## (100)-oriented Ir4Ca3Ge4 surface in I-43m, no. 217
DFT (r2SCAN) results
surface energy σ: 1.4 J/m2

## (100)-oriented Ti3Ba3O8 surface in C2/m, no. 12
DFT (r2SCAN) results
surface energy σ: 0.9 J/m2